Calculated properties

With r2SCAN, we obtain for a (112)-oriented GaAlP<sub>2</sub> surface in P-4m2, tetragonal (GaAlP<sub>2</sub> termination above GaAlP<sub>2</sub>) a surface energy σ of 1.0 J m-2.
With r2SCAN, we obtain for a (01-12)-oriented Mg<sub>3</sub>N<sub>2</sub> surface in R-3c, rhombohedral (Mg termination above N) a surface energy σ of 1.4 J m-2.
Calculations on a (01-2)-oriented C<sub>18</sub>H<sub>20</sub>Cu<sub>2</sub>I<sub>2</sub>N<sub>2</sub>O<sub>4</sub>S<sub>2</sub> surface in P-1, triclinic (H termination above H, O, C, H, H, HI, CH, H, C<sub>2</sub>OH and CNS) with r²SCAN+rVV10 yield a surface energy σ of 0.1 J m-2.
Calculations on the (010) surface of Na2MnGeO4 in Pc (ending in NaMnO over O, O and Ge) with r²SCAN+U yield a surface energy σ of 0.7 J m-2.
Calculations on a (110)-oriented In<sub>4</sub>GeSb<sub>2</sub>Te surface in I-42m, tetragonal (half a plane of Sb termination above In) with r²SCAN+rVV10 yield a surface energy σ of 0.8 J m-2.
With r2SCAN, we obtain for the (102) surface of ZnTiN2 in I-42d (ending in ZnTiN2 over ZnTiN2) a surface energy σ of 1.9 J m-2.
With r2SCAN, we obtain for a (010)-oriented LiH<sub>2</sub>PO<sub>3</sub> surface in Pna2<sub>1</sub>, orthorhombic (H termination above H (out of Li<sub>2</sub>H<sub>2</sub>), PO, O, O, H, Li<sub>2</sub>H (out of Li<sub>2</sub>H<sub>2</sub>) and O) a surface energy σ of 0.3 J m-2.
Calculations on a (010)-oriented BaPd<sub>2</sub>S<sub>4</sub> surface in P2<sub>1</sub>/m, monoclinic (half a plane of PdS<sub>2</sub> termination above BaPdS<sub>2</sub>) with r2SCAN yield a surface energy σ of 0.8 J m-2.
With r²SCAN+rVV10, we obtain for a (100)-oriented Cs<sub>2</sub>ZnBr<sub>4</sub> surface in Pnma, orthorhombic (Cs termination above 2 Br, Br, Zn and Cs) a surface energy σ of 0.3 J m-2.
With r2SCAN, we obtain for a (001)-oriented Y<sub>4</sub>Co<sub>4</sub>Ga surface in C2/m, monoclinic (YCo termination above Y) a surface energy σ of 1.3 J m-2.
Calculations on a (111)-oriented L12 PdCu<sub>3</sub> surface (PdCu<sub>3</sub> termination above PdCu<sub>3</sub>) with r2SCAN yield a surface energy σ of 1.5 J m-2.
Calculations on a (0001)-oriented BaPdSb surface in P-6m2, hexagonal (half a plane of Ba termination above PdSb) with r²SCAN+rVV10 yield a surface energy σ of 1.0 J m-2.